## L12 TiPt3 (Pm-3m), +1% uniaxial strain along [001]
optB88-vdW results
mean Fermi velocity: 2.204 10⁵ m/s
energy relative to the unstrained cell: 0.944 meV/atom
uniaxial stress, positive in tension: 2.086 GPa

## HfPdHg2 (No. 123)
MS-PBEl results
remark: doubtful
mean Fermi velocity: 4.630 10⁵ m/s

## Mn2CoPd (No. 123)
r²SCAN results
remark: doubtful
mean Fermi velocity: 2.906 10⁵ m/s

## Au3Cu (Pm-3m)
r²SCAN+D3(BJ) results
mean Fermi velocity: 9.054 10⁵ m/s

## TaMnAl2 (P4/mmm), on the lattice of VMnAl2
r²SCAN results
remark: doubtful
mean Fermi velocity: 4.710 10⁵ m/s
shear modulus (Hill average): 96.16 GPa
Young's modulus (Hill average): 245.6 GPa
elastic constant C11: 440.3 GPa
elastic constant C12: 52.35 GPa
elastic constant C13: 120.8 GPa

## NiFe (No. 221)
revTPSS results
remark: doubtful
mean Fermi velocity: 2.738 10⁵ m/s

## TiIr (No. 221), under 8 GPa
LDA results
remark: doubtful
mean Fermi velocity: 2.981 10⁵ m/s

## LiAg3 (No. 221)
HSE06 results
mean Fermi velocity: 11.21 10⁵ m/s

## L12 TiNi3
r²SCAN results
mean Fermi velocity: 2.136 10⁵ m/s
energy relative to the P63/mmc structure: 17.89 meV/atom

## Eu2PBr (No. 166)
r²SCAN results
mean Fermi velocity: 0.522 10⁵ m/s
spin polarisation near the Fermi level: 96.35 %
largest spin moment on one atom: 6.518 μB

## RuIr3 (No. 221)
HSE03 results
remark: doubtful
mean Fermi velocity: 8.059 10⁵ m/s

## WCu3 (No. 225), (001) biaxial strain, ε = -3.6%
r²SCAN-L results
mean Fermi velocity: 3.340 10⁵ m/s
energy relative to the unstrained cell: 1.503 meV/atom
mean in-plane stress, positive in tension: 0.073 GPa

## Ga2TeS (P4/mmm)
LDA results
remark: doubtful
mean Fermi velocity: 9.103 10⁵ m/s

## TaNi (No. 221), same cell size and shape as TaCu
r²SCAN results
remark: doubtful
mean Fermi velocity: 3.622 10⁵ m/s

## Ni3Ga (I4/mmm), -0.75% uniaxial strain along [110]
GGA-PBEsol results
mean Fermi velocity: 1.857 10⁵ m/s
energy relative to the unstrained cell: 0.405 meV/atom
uniaxial stress, positive in tension: -1.209 GPa

## W3In (P4/mmm)
r²SCAN results
remark: doubtful
mean Fermi velocity: 4.489 10⁵ m/s

## ScPo (No. 194)
N12 results
remark: doubtful
mean Fermi velocity: 2.826 10⁵ m/s

## TaNbN2 (P-3m1), +1.5% biaxial strain in the (11-20) plane, other dimensions held
MS-B86bl results
remark: doubtful
mean Fermi velocity: 4.467 10⁵ m/s

## TiTe3 (No. 123)
GGA-PBEsol results
remark: doubtful
mean Fermi velocity: 4.394 10⁵ m/s

## Hf2Sn (No. 139)
r²SCAN results
mean Fermi velocity: 3.540 10⁵ m/s

## ordered Sn0.5Si0.5C (No. 25)
r²SCAN+rVV10 results
remark: doubtful
mean Fermi velocity: 6.537 10⁵ m/s

## RuPtCuAl (No. 216)
GGA-PBEsol results
mean Fermi velocity: 2.429 10⁵ m/s

## L10 AuCu (P4/mmm), +1.6% uniaxial strain along [110], other dimensions held
vdW-DF3-opt2 results
remark: doubtful
mean Fermi velocity: 9.600 10⁵ m/s

## HfZr2In (No. 123)
HSE06 results
remark: doubtful
mean Fermi velocity: 4.514 10⁵ m/s